First-principles data

Formula & Space group & System & Theory & Remark & Result \\
\hline
CsRbY$_2$Se$_4$ & P-6m2, #187 & - & hybrid DFT (HSE06) & - & calculated VBM–CBM gap 2.80 eV \\
alpha-Y$_2$NCl$_3$ & - & S-for-Cl substitution (S$_\text{Cl}$) (3-fold site), 1 in every 12 substituted & hybrid DFT (HSE06) & - & substitutional energy 2.80 eV \\
CsRbMg$_2$Bi$_2$ & P4mm, #99 & neutral Rb vacancy defect (Vac$_\text{Rb}$), pure-element reservoirs, 24-atom supercell & DFT (r2SCAN) & - & formation energy 1.78 eV \\
PbZnO$_2$ & P4mm, #99 & 2D sheet, 1 layer thick & HSE06@PBE & - & calculated minimum direct band gap 2.686 eV \\
Ni$_2$Cu$_3$Al$_5$ & Cm, #8 & - & MACE-MPA-0 (machine-learned potential) & - & formation energy -0.37 eV/atom \\
Ti$_6$As$_2$O & C2/m, #12 & - & mBEEF & doubtful: it includes the strain energy of another functional's geometry & formation energy -1.20 eV/atom \\
MgLuAlO$_4$ (11-20) & R3m, #160 & 6.7 Å thick film & hybrid DFT (HSE06) & - & surface energy σ 1.15 J/m2 \\
Ag$_9$Al$_2$Sn & P4/mmm, #123 & Fe-for-Al substitution (Fe$_\text{Al}$), 1 in every 4 substituted & DFT-PBEsol & - & density of states within about 0.4 eV of the Fermi energy 0.403 states/eV per atom; spin polarization P close to the Fermi level -27.20 %; net μ$_{spin}$ per cell 3.151 Bohr magnetons; largest single-site spin moment (m$_{max}$) 3.048 Bohr magnetons \\
Sn$_5$O$_6$ & P2$_1$/c, #14 & N-for-O substitution (N$_\text{O}$) (site 3 of 3), 4.17% N substitution & hybrid DFT (HSE06) & doubtful: a hybrid seldom loses a moment, so this one has probably kept a false state from its start & calculated largest gap near E$_F$ 1.660 eV; calculated gap between the highest occupied and lowest unoccupied levels 0.000 eV; net μ$_{spin}$ per cell 0.000 Bohr magnetons; largest single-site spin moment (m$_{max}$) 0.000 Bohr magnetons \\
NbWGeSi$_3$ & P4mm, #99 & neutral W vacancy defect (Vac$_\text{W}$), pure-element reservoirs, 24-atom supercell & MACE-MPA-0 (machine-learned potential) & - & formation energy 2.74 eV \\
Hg$_2$SiS$_4$ & I-4, #82 & Ga-for-Hg substitution (Ga$_\text{Hg}$) (site 2 of 2), 1 in every 10 substituted & PET-OMAD-S (machine-learned potential) & - & substitutional energy -1.04 eV \\
Ti$_4$CO$_5$ & P-1, #2 & neutral O vacancy defect (Vac$_\text{O}$) (site 1 of 3), supercell size: 30 atoms & SOGGA11 & - & density of states within about 0.4 eV of the Fermi energy 0.395 states/eV per atom \\
Cd$_2$HgO$_3$ (010) & Imm2, #44 & 21.7 Å thick film & DFT (LDA) & - & work function Φ 6.00 eV \\
NbAu$_2$ (001) & I4/mmm, #139 & 12.1 Å thick film & hybrid DFT (HSE06) & doubtful: it includes the strain energy of another functional's geometry & surface energy σ 1.07 J/m2 \\
TiCo$_6$P$_4$ & P-6m2, #187 & - & vdW-DF2 & - & density of states within about 0.4 eV of the Fermi energy 0.830 states/eV per atom \\
Ca2Rh4AlSi3 & P-4m2 & neutral Si vacancy (5-fold site), 40-atom cell, from the pure elements & DFT-PBEsol & doubtful & formation energy 3.40 eV \\
A15 Ti$_3$Pt & - & Be-for-Pt substitution (Be$_\text{Pt}$), 1 in every 8 substituted & DFT (r2SCAN) & - & density of states within about 0.4 eV of the Fermi energy 1.150 states/eV per atom \\
Ca2Ta2O7 & Fd-3m & Ni substituting for Ca, 1 in 8 & hybrid DFT (HSE06) & - & calculated gap between the highest occupied and lowest unoccupied levels 3.801 eV; net μ$_{spin}$ per cell 2 Bohr magnetons; largest single-site spin moment (m$_{max}$) 1.696 Bohr magnetons \\
AgCu$_8$ (0001) & R-3, #148 & 12.5 Å thick film & MS-B86bl & doubtful: it includes the strain energy of another functional's geometry & surface energy σ 1.49 J/m2 \\
La$_2$ScTiO$_6$ (010) & P2$_1$/c, #14 & 8.5 Å thick film & hybrid DFT (HSE06) & - & surface energy σ 1.13 J/m2 \\
In$_2$GaAs$_3$ (100) & Cmc2$_1$, #36 & 12.3 Å thick film & rev-vdW-DF2 & doubtful: it includes the strain energy of another functional's geometry & surface energy σ 0.54 J/m2 \\
La8RhGe5 & I-4 & neutral N interstitial, 28-atom cell, from the pure elements & TM & doubtful: it includes the strain energy of another functional's geometry & formation energy -1.76 eV \\
Rh4Cu & I4/m & (110) surface, 8.4 Å film & DFT (r2SCAN) & - & surface energy σ 2.70 J/m2 \\
InGa2As2Sb & Imm2 & (100) surface, 6.3 Å film & DFT-PBEsol & doubtful: the gap is so narrow that the bands may be crossed or inverted & calculated VBM–CBM gap 0.12 eV \\